Crystal, Symmetry, Theory, Result
ThPoS, Pnma, r²SCAN+rVV10, states at Fermi level with spin-orbit coupling 0.02 per eV per atom
Sr2Bi3, Immm, r²SCAN+rVV10, states at Fermi level with spin-orbit coupling 0.43 per eV per atom
Ta2VFe5B2, P4/mbm, r2SCAN, states at Fermi level with spin-orbit coupling 0.32 per eV per atom; cohesive energy with spin-orbit coupling 5.79 eV/atom
Ga4BiSb2Te, I-42m, r²SCAN+rVV10, states at Fermi level with spin-orbit coupling 0.36 per eV per atom
HfCo5P2, Immm, r2SCAN, states at Fermi level with spin-orbit coupling 0.51 per eV per atom; cohesive energy with spin-orbit coupling 4.99 eV/atom
V3SnC2, P6_3/mmc, r2SCAN, states at Fermi level with spin-orbit coupling 0.62 per eV per atom
SrIrZn2Ga, P4/mmm, r2SCAN, states at Fermi level with spin-orbit coupling 0.33 per eV per atom
TaRhSi, Pnma, r2SCAN, states at Fermi level with spin-orbit coupling 0.18 per eV per atom; cohesive energy with spin-orbit coupling 6.69 eV/atom